DFT results

compound  symmetry  case  method  remark  result
a-HfO2 with an OH site density of 6.7 sites/nm²  -  reaction O-H* + HfCp(OMe)3 → O-Hf(C5H5)(OMe)2* + MeOH (HfCp(OMe)3 = (cyclopentadienyl)trimethoxohafnium), at a gas pressure of 10 Pa, in a 1.19 nm² simulation cell  transition-state theory on rev-vdW-DF2//r2SCAN+rVV10  this method missed its lab check on sticking probabilities; includes a surface proton's move; one patch of a glass that a learned potential made  log₁₀ of the net reaction rate per surface site (s⁻¹) at 150 °C, side reactions ignored 4.1; log₁₀ of the net reaction rate per surface site (s⁻¹) at 250 °C, side reactions ignored 4.1; log₁₀ of the net reaction rate per surface site (s⁻¹) at 350 °C, side reactions ignored 4.0; log₁₀ of the net reaction rate per surface site (s⁻¹) at 450 °C, side reactions ignored 3.1
gas-phase reaction SiBrCl3 → SiBrCl2 + Cl  -  -  ωB97M(2)//PBE0-D3(BJ)  not checked against measurements  ΔH_298K of reaction 452.5 kJ/mol
amorphous In-Ga-Zn-O (In:Ga:Zn = 1:2:1)  -  Zn atom (neighbours O at 1.92, 2.01, 2.05 and 2.14 Å; nearest metal Ga at 2.82 Å; 1.84 Å from the defect) at an O vacancy (charge +1; the missing O was bonded to 1 In and 2 Zn; nearest metals Zn at 1.8 Å, In at 1.8 Å, Zn at 1.9 Å, Ga at 3.5 Å and Ga at 3.7 Å)  LAK on r2SCAN geometries  a learned potential made the glass; this form is never the stable one in HSE06  N_s↑ − N_s↓ in the atom's PAW sphere 0.010 electrons; p contribution to the atom's net spin in its projector augmented-wave (PAW) sphere 0.010 electrons; n_d↑ − n_d↓ in the atom's PAW sphere 0.012 electrons
3C polytype of SiC (F-43m) with bismuth substituting for 6.25% of the carbon at a dopant density of 3.0×10²¹ cm⁻³  -  periodic neutral impurities, r2SCAN lattice of the undoped host, spin-orbit coupling neglected  TASK on r2SCAN geometries  the same calculation in HSE06 missed its lab check; the mass is rough, as the band is strongly mixed  m*_e,opt 0.367 m0; bare plasma energy 3.37 eV
otherwise H-covered Ge(001)-2×1, with its top layer of Si  -  band of the bend of SiH bonded to Cl and two Ge (mixed with the wag of SiH2 bonded to two Ge; the lower in wavenumber of 2 such; one mode per cell) at the reacting site before the step Cl* + H* → HCl(g) (with both atoms from the first of two neighbouring top atoms that aren't dimerised (SiH-Cl and SiH-H); each site atom also has an outer H), 2.6 nm² supercell  r2SCAN+rVV10  not checked against measurements; this method's intensities are noisy on Si and Ge, and weak ones by twofold or more  IR intensity per cell from the dynamic dipole normal to the surface 0.1 km/mol
low-density amorphous InGaZnO4 (5.24 g/cm³)  -  O atom (bonded to 1 In and 2 Ga; 2.87 Å from the defect) at an O vacancy holding one H (charge -1; as H on metal; the missing O was bonded to 2 Ga and 1 Zn; nearest metals Zn at 1.5 Å, Ga at 1.7 Å, Ga at 2.1 Å, In at 3.3 Å and In at 3.8 Å)  r²SCAN  such values missed their lab check; a learned potential made the glass; metals trap two of the electrons, and in HSE06 such forms are almost never as stable as charge +1  NQCC C_Q for ¹⁷O 3.32 MHz; EFG asymmetry parameter η 0.24
gas-phase dissociative ionization e⁻ + GeMeBr → GeMe⁺ + Br + 2 e⁻  -  -  ωB97M-V//ωB97X-D3(BJ)  not checked against measurements  thermochemical reaction threshold ΔE(0 K) 10.40 eV
YPtSn  No. 62  r²SCAN geometry, b < a < c setting  r2SCAN + Boltzmann transport with a constant mean free path  this method missed its lab check; so anisotropic that a polycrystal's value can lie far from the mean  n_H(295 K) from the magnitude of the mean Hall coefficient 2.77 ×10²² cm⁻³; μ_H(295 K) per nm of mean free path 1.19 cm²/(V s)
wurtzite AlN alloyed with Zn and Hf at 8.33% and 8.33% of the cation sites, respectively  -  (0001)-oriented film at -1% biaxial strain, single Al40Zn4Hf4N48 special quasirandom structure, monodomain  r²SCAN  not checked against measurements  piezoelectric tensor component e33 1.51 C m⁻²; piezoelectric tensor component e31 -0.70 C m⁻²; piezoelectric tensor component e15 -0.37 C m⁻²; effective e31 of a clamped film -1.21 C m⁻²
amorphous fluorinated silicon oxide (SiOF) with 7 at.% fluorine (simulation cell Si36F8O68)  -  one Kr atom, at the bottleneck of one simulation cell, within a ring of 8 Si and 8 O, centered 2.41 Å from the nearest atom of the unperturbed glass, shortest contact Kr···O 2.83 Å  r2SCAN+rVV10  not checked against measurements; the glass is a bond-switching model  gas permeation barrier, taken as the maximum insertion energy along the easiest path through the glass with respect to the free gas 0.71 eV; diffusion barrier (highest point on the lowest-barrier path through the glass, relative to the lowest-energy site) 1.02 eV; zero-point contribution to the permeation barrier 0.01 eV
amorphous In-Ga-Zn-O (In:Ga:Zn = 1:1:2)  -  O atom (bonded to 1 In, 1 Ga and 1 Zn; 3.56 Å from the defect) at interstitial H (charge -1; as a hydroxyl; nearest metals In at 2.5 Å, In at 2.6 Å, Zn at 2.6 Å, Zn at 2.8 Å and In at 2.9 Å)  r²SCAN  such values missed their lab check; a learned potential made the glass; metals trap two of the electrons, and in HSE06 such forms are almost never as stable as charge +1  NQCC C_Q for ¹⁷O 4.75 MHz; EFG asymmetry parameter η 0.60
gas-phase reaction AlMe(OH)2 → AlMe(OH) + OH  -  -  CCSD(T)//PBE0-D3(BJ)  not checked against measurements  enthalpy of bond dissociation at 298 K 543.2 kJ/mol